Calculated properties

According to r2SCAN + spin-orbit coupling, C12H18Cd3N12O2S4 (space group P-1) has a r2SCAN Eg w/ SOC of 3.85 eV. At the r2SCAN+rVV10 level, KNa2PS4 (space group I-42m) shows an energy above the convex hull of 14 meV atom⁻¹, a cohesive energy Ec of 3.47 eV atom⁻¹ and a mass density of 2.08 g cm⁻³. According to r2SCAN+U, Cr2 O6 Sc1 Y1 (space group R3) has a m*_DOS (electrons) of 9.4 m0, a conduction band effective density of states Nc at 300 K of 7.2e+20 cm^-3, a splitting between the lowest CB and the next like-spin CB of 0.00 eV, a hole eff. mass of 13 m0, a m*_DOS,h of 15 m0 and an effective valence band density of states (300 K) of 1.5e+21 cm^-3. According to DFT (r2SCAN), Al3 Pu1 (space group Pm-3m) has an optical dielectric constant (real part, 633 nm) of 2.9 and an ε2 at 633 nm of 23. According to DFT (r2SCAN), Al4 Cu1 La1 (space group Cmcm) (remark: metallic, and in good metals electrons carry most of the heat) has a bulk-to-shear modulus ratio of 1.40, a P-wave velocity VP of 5.95 km/s, a sound velocity vT (shear mode) of 3.60 km/s, an average sound velocity of 3.98 km/s, a characteristic Debye temperature Θ of 446 K and a minimum lattice contribution to the thermal conductivity of 1.0 W/m-K. According to DFT (r2SCAN), Ni3 Pt1 (space group Cmmm) has a net magnetic moment μ of 0.69 Bohr magnetons per atom. In the lab, Ni0.75Pt0.25 (alloy) shows a saturation moment per atom of 0.44 μB. At the r2SCAN+rVV10 level, the 121Sb nuclear gamma resonance (NGR) spectrum of ordered BiSb0.5As0.5 (space group R-3m) shows an isomer shift (IS) at the Sb site relative to InSb of -1.38 mm/s, an antimony nuclear quadrupole coupling e²Qq of -0.88 mm/s, a Vzz(Sb) of 2.02 ×10²¹ V/m² and a Sb quadrupolar asymmetry parameter ηQ of 0.00. According to r2SCAN shifted to the HSE06 gap, Cu1 F5 Mg1 (space group C2/c) has an index of refraction for 589 nm light polarized perpendicular to the bc-plane of 1.61, an index of refraction at 589 nm for light polarized 7° from the c-axis of 1.74 and a n(589 nm) at 7° from the b axis of 1.75. According to DFT (r2SCAN), Cr1 K1 Li1 O4 (space group Pna21) has an average volume of potassium atoms by Bader partitioning of 19.9 Å3, an average volume of lithium atoms by Bader partitioning of 3.1 Å3, an average volume of chromium atoms by Bader partitioning of 7.2 Å3 and an average volume of oxygen atoms by Bader partitioning of 18.2 Å3. According to DFT (r2SCAN), Co3 Ti5 (space group P4/mmm) has a worst-axis ρ0λ of 23.2 ×10⁻¹⁶ Ω m² and a transport spin polarization Pt of 19 %. According to DFT (r2SCAN), inverse perovskite Ca3SnO has a ⟨q_Bader⟩(Ca) of 1.37 e, a ⟨q_Bader⟩(Sn) of -2.54 e and a ⟨q_Bader⟩(O) of -1.57 e. According to DFT (r2SCAN), Au1 In2 Y1 (space group P4/mmm) has a calculated band gap of 0.00 eV. According to DFT (r2SCAN), ZnSnGe2O6 (space group C2/c) has a m*_DOS (electrons) of 2.0 m0, a conduction band effective density of states Nc at 300 K of 7.2e+19 cm^-3, an energy of the next conduction band above the lowest one of 0.77 eV, a hole eff. mass of 3.1 m0, a m*_DOS,h of 3.2 m0 and an effective valence band density of states (300 K) of 1.4e+20 cm^-3. At the r2SCAN+rVV10 level, ZrGeSeS3 (space group Cmc21) shows a hydrostatic pressure coefficient of the energy gap of -65.0 meV/GPa, a calculated volumetric deformation potential of the energy gap of 1.80 eV, a calculated direct-gap volume deformation potential aV of 2.14 eV and an incompressibility K of 27.8 GPa. According to DFT (r2SCAN), Ba4AlIr2O10 (space group Cmc21) has an O 2p orbital occupancy per atom of 5.1 and a mean energy of the filled oxygen 2p states measured from the valence band edge of -3.39 eV. According to DFT (r2SCAN), La3 O11 Ta1 Ti2 (space group Pmc21) has a Vzz(Ta) of -8.17 ×10²¹ V/m², a Ta quadrupolar asymmetry parameter ηQ of 0.70, a Ta quadrupolar coupling magnitude of 627 MHz and a max. NQR freq. (Ta) of 127 MHz.